First-principles data

| compound | space group | measured | method | result |
|---|---|---|---|---|
| Fe3Rh4Ge | P4/mmm | - | r2SCAN meta-GGA | crystallographic density D_x 10.15 g/cc; signed distance to the hull of all other phases (positive above) 20 meV atom⁻¹; atomization energy per atom 5.26 eV per atom; DOS at E_F 0.37 per eV per atom |
| Nb2AlB6 | P6/mmm | - | r2SCAN meta-GGA | crystallographic density D_x 5.68 g/cc; signed distance to the hull of all other phases (positive above) 43 meV atom⁻¹; atomization energy per atom 6.47 eV per atom; DOS at E_F 0.28 per eV per atom |
| Fe3Ni | Cmmm | - | r2SCAN meta-GGA | crystallographic density D_x 8.18 g/cc; signed distance to the hull of all other phases (positive above) 38 meV atom⁻¹; atomization energy per atom 4.69 eV per atom; DOS at E_F 0.71 per eV per atom |
| chalcopyrite CuBSe2 | - | - | r2SCAN meta-GGA | crystallographic density D_x 5.71 g/cc; signed distance to the hull of all other phases (positive above) 42 meV atom⁻¹; atomization energy per atom 3.97 eV per atom |
| orthorhombic barium difluoride | - | density 5.409 g/cm³ (orthorhombic); BaF2 (Fm-3m): cohesive energy 5.31 eV per atom (heats of formation) | r2SCAN meta-GGA | crystallographic density D_x 5.43 g/cc; signed distance to the hull of all other phases (positive above) 20 meV atom⁻¹; atomization energy per atom 5.43 eV per atom |
| LiLaAlGe2 | I-4m2 | - | r2SCAN meta-GGA | crystallographic density D_x 5.22 g/cc; signed distance to the hull of all other phases (positive above) 19 meV atom⁻¹; DOS at E_F 0.37 per eV per atom |
| AgTe3 | Im-3m | - | vdW-DF-cx | crystallographic density D_x 7.35 g/cc; signed distance to the hull of all other phases (positive above) 9 meV atom⁻¹; DOS at E_F 0.64 per eV per atom |
| ZrTi2Bi | P42/mmc | - | r2SCAN meta-GGA | crystallographic density D_x 8.07 g/cc; signed distance to the hull of all other phases (positive above) 143 meV atom⁻¹; atomization energy per atom 4.51 eV per atom; DOS at E_F 1.06 per eV per atom |
| Mg3IrO6 | R3 | - | r2SCAN meta-GGA | crystallographic density D_x 5.74 g/cc; signed distance to the hull of all other phases (positive above) 24 meV atom⁻¹; atomization energy per atom 5.00 eV per atom |
| SrFeSbO5 | Pbam | - | r²SCAN+U | crystallographic density D_x 5.42 g/cc; signed distance to the hull of all other phases (positive above) 68 meV atom⁻¹ |
| Li2SrCl4 | I-42d | - | r2SCAN meta-GGA | crystallographic density D_x 2.48 g/cc; signed distance to the hull of all other phases (positive above) 36 meV atom⁻¹; atomization energy per atom 3.82 eV per atom |
| GdCrB4 | Pbam | - | r²SCAN+rVV10 | crystallographic density D_x 7.03 g/cc; signed distance to the hull of all other phases (positive above) -94 meV atom⁻¹; atomization energy per atom 6.22 eV per atom; DOS at E_F 0.05 per eV per atom |
| half-Heusler ZrPdGe | - | - | r2SCAN meta-GGA | crystallographic density D_x 7.78 g/cc; signed distance to the hull of all other phases (positive above) 98 meV atom⁻¹; atomization energy per atom 5.41 eV per atom |
| Ti4AlC3 | P63/mmc | - | r2SCAN meta-GGA | crystallographic density D_x 4.38 g/cc; signed distance to the hull of all other phases (positive above) -2 meV atom⁻¹; atomization energy per atom 6.56 eV per atom; DOS at E_F 0.23 per eV per atom |
| KBa2IO6 | Fm-3m | - | r2SCAN meta-GGA | crystallographic density D_x 5.54 g/cc; signed distance to the hull of all other phases (positive above) 17 meV atom⁻¹; atomization energy per atom 4.24 eV per atom |
| Ca2Ni5Cu12 | R-3m | - | r2SCAN meta-GGA | crystallographic density D_x 7.59 g/cc; signed distance to the hull of all other phases (positive above) 14 meV atom⁻¹; atomization energy per atom 3.96 eV per atom; DOS at E_F 0.43 per eV per atom |
| Ba3Ti2O7 | I4/mmm | - | r2SCAN meta-GGA | crystallographic density D_x 6.01 g/cc; signed distance to the hull of all other phases (positive above) 8 meV atom⁻¹; atomization energy per atom 6.26 eV per atom |
| beta-mercury(II) sulfide | F-43m | density 7.73 g/cm³ (cubic, black, 293 K), cohesive energy 95 kcal/mol, or 2.06 eV per atom (four-coordinate structure) | r²SCAN+rVV10 | crystallographic density D_x 7.54 g/cc; atomization energy per atom 2.11 eV per atom; DOS at E_F 0.004 per eV per atom |
| MoPt2Si3 | Pmc21 | - | r2SCAN meta-GGA | crystallographic density D_x 10.73 g/cc; signed distance to the hull of all other phases (positive above) -13 meV atom⁻¹; atomization energy per atom 5.81 eV per atom; DOS at E_F 0.18 per eV per atom |
| CaNi2GeSb | I4mm | - | r2SCAN meta-GGA | crystallographic density D_x 6.41 g/cc; signed distance to the hull of all other phases (positive above) 60 meV atom⁻¹; atomization energy per atom 4.10 eV per atom; DOS at E_F 0.59 per eV per atom |
| tungsten aluminium boride MAB phase | - | - | r2SCAN meta-GGA | crystallographic density D_x 10.64 g/cc; signed distance to the hull of all other phases (positive above) -20 meV atom⁻¹; atomization energy per atom 6.24 eV per atom; DOS at E_F 0.19 per eV per atom |
| ZnAlAsSe | Pmm2 | - | r2SCAN meta-GGA | crystallographic density D_x 4.48 g/cc; signed distance to the hull of all other phases (positive above) 40 meV atom⁻¹; atomization energy per atom 3.31 eV per atom |
| Hf4TaOs5 | P4/mmm | - | r2SCAN meta-GGA | crystallographic density D_x 18.24 g/cc; signed distance to the hull of all other phases (positive above) 22 meV atom⁻¹; atomization energy per atom 8.08 eV per atom; DOS at E_F 0.28 per eV per atom |
| NaSbTeO6 | Imma | - | r2SCAN meta-GGA | crystallographic density D_x 4.66 g/cc; signed distance to the hull of all other phases (positive above) 32 meV atom⁻¹; atomization energy per atom 3.98 eV per atom |
| LiNO3 | R-3c | density 2.38 g/cm³ (given as specific gravity) | r²SCAN+rVV10 | crystallographic density D_x 2.48 g/cc; signed distance to the hull of all other phases (positive above) -278 meV atom⁻¹; atomization energy per atom 4.08 eV per atom |
| CaSiAs2 | I-42d | - | r2SCAN meta-GGA | crystallographic density D_x 3.75 g/cc; signed distance to the hull of all other phases (positive above) 73 meV atom⁻¹; atomization energy per atom 3.82 eV per atom |
| tetraboron carbide | Cm | B4C (R-3m): density 2.52 g/cm³ (rhombohedral), cohesive energy 3020 kJ/mol, or 6.26 eV per atom | r²SCAN+rVV10 | crystallographic density D_x 2.55 g/cc; signed distance to the hull of all other phases (positive above) -45 meV atom⁻¹; atomization energy per atom 6.71 eV per atom |
| Ti4SnSb | I4mm | - | r2SCAN meta-GGA | crystallographic density D_x 6.28 g/cc; signed distance to the hull of all other phases (positive above) 21 meV atom⁻¹; atomization energy per atom 4.54 eV per atom; DOS at E_F 0.53 per eV per atom |
| Ho4InS2 | Cmcm | - | r²SCAN+rVV10 | crystallographic density D_x 8.23 g/cc; signed distance to the hull of all other phases (positive above) 0 meV atom⁻¹; DOS at E_F 0.57 per eV per atom |
| Ba3As14 | P2_1/c | - | SCAN | crystallographic density D_x 4.97 g/cc |
| CaAgF5 | P-1 | - | r2SCAN meta-GGA | crystallographic density D_x 3.66 g/cc; signed distance to the hull of all other phases (positive above) 77 meV atom⁻¹; atomization energy per atom 3.75 eV per atom |
| AlCr2S4 | Fd-3m | - | r2SCAN meta-GGA | crystallographic density D_x 3.40 g/cc; signed distance to the hull of all other phases (positive above) 28 meV atom⁻¹; atomization energy per atom 4.27 eV per atom; DOS at E_F 0.42 per eV per atom |